Calculated properties

[PBE+D3(BJ)] HfSe2 [P-3m1], N substituting for Se, under -0.5% of biaxial strain in the (0001) plane, 5.56% N: unit cell dimension a = 3.697 Å, lattice constant c = 6.027 Å, doped-site bond distance d_avg, averaged over the 3 nearest neighbours = 2.042 Å, volume change per atom = -1.082 %
[r2SCAN] ordered Hf₀.₅Zr₀.₅Se₂, two-dimensional (2D) nanosheet: electron affinity = 5.10 eV
[HSE06+D3(BJ)] MgPbO₂ [P4/nmm]: calculated minimum direct energy gap = 2.888 eV
[PW91] ZrV₂CN₂ [P3m1]: mean density of states in a window of roughly ±0.2 eV centred on EF = 0.611 states/eV per atom
[HSE06] PbCl2, Te substituting for Cl in a sheet, 7.14% Te: calculated maximum gap around the Fermi energy = 2.373 eV, calculated HOMO-LUMO energy gap ΔEHL = 0.891 eV, total spin magnetic moment of the cell = 1 μ_B, maximum spin magnetic moment on a single atom = 0.419 μ_B
[PBEsol] Al₃Ni [Pm3̄m]: atomic volume = 13.8 Å3/atom
[PET-MAD-S 1.6 (machine-learned potential)] Ag₉GaSn₂ [P3̄m1]: polycrystalline transverse sound velocity = 1.244 km s⁻¹, elastic-constant Debye temperature TD = 158.9 K
[PBEsol] ordered CsCl₀.₆Br₀.₄ [Cmmm], neutral V(Br) center, 30-atom cell: maximum spin magnetic moment on a single atom = 0.022 μ_B
[LDA] CaAg₂P₂ [I4/mmm]: calculated electronic band gap = 0.00 eV
[PET-MAD-S 1.6 (machine-learned potential)] ordered TaAs₀.₅P₀.₅ (010) [Imm2], 5.1 Å film: surface formation energy = 2.76 J/m^2
[PBE+D3(BJ)] Sb4SeSTe4 [Pm], sheet, 1 layer: heat of formation = -0.08 eV atom⁻¹
[PBEsol] Sb₂S₃, two-dimensional (2D) nanosheet: calculated electronic band gap = 1.31 eV
[AM05+U] ordered Mg₀.₅Zn₀.₅O [P3m1], neutral Zn(Mg) center, 36-atom cell: calculated maximum gap around the Fermi energy = 2.134 eV, calculated HOMO-LUMO energy gap ΔEHL = 2.134 eV [expt.: Mg0.5Zn0.5O (alloy): band gap 4.5 eV (film, metastable solid solution)]
[PBEsol] CoNiSi₄ [P4/mmm], neutral Co(Ni) center, 24-atom cell: mean density of states in a window of roughly ±0.4 eV centred on EF = 0.222 states/eV per atom
[MACE-MPA-0 (machine-learned potential)] Li₄Sn₃GeN₄O₄ [P1]: heat of formation = -1.05 eV atom⁻¹
[rev-vdW-DF2] SiMoN₂H₄ [Amm2], two-dimensional (2D) nanosheet, 2 layers: calculated electronic band gap = 1.73 eV
[PBE] ordered Hg₀.₅Zn₀.₅S [P3m1]: heat of formation = -0.48 eV atom⁻¹
[PBEsol] KYS₂ (112̄0) [R3̄m], 8.1 Å film: ionization potential (IP) = 4.73 eV
[r2SCAN] L12 Fe₃Ge (111), 10.5 Å film (remark: doubtful: it includes the strain energy of another functional's geometry): surface formation energy = 1.76 J/m^2
[r2SCAN] HfMoCN (112̄0) [P3m1], 5.9 Å film: mean density of states in a window of roughly ±0.2 eV centred on EF = 0.565 states/eV per atom
[r2SCAN] LaScNb2O8 [I-4], neutral Cu interstitial, 24-atom cell: total spin magnetic moment of the cell = 1 μ_B, maximum spin magnetic moment on a single atom = 0.465 μ_B
[PBEsol] GeSi₂ [Cm], Ga(Ge) center (site 1 of 3), 6.25% Ga: unit cell dimension a = 6.744 Å, unit cell dimension b = 11.67 Å, lattice constant c = 6.740 Å, doped-site bond distance d_avg, averaged over the 4 nearest neighbours = 2.387 Å, volume change per atom = -0.010 %
[PBEsol] Na₃CuO₂ [Ibam], neutral V(Cu) center, 24-atom cell, from the pure elements: formation energy = 1.54 eV
[PBEsol] TiMoN [C2/c], C(N) center, 1 in 10: substitution energy E_sub = 1.69 eV